{"compound": "Cu2CSe3", "space_group": "Cmc21", "method": "r2SCAN+rVV10", "formation energy [eV per atom]": 0.25}
{"compound": "yttrium palladium ruthenium oxide YPdRuO5", "space_group": "P2/m", "method": "DFT (r2SCAN)", "largest atomic moment [μB]": 1.01, "magnetisation [T]": 0.00, "lead of parallel spins over the best other order [meV per magnetic atom]": -36}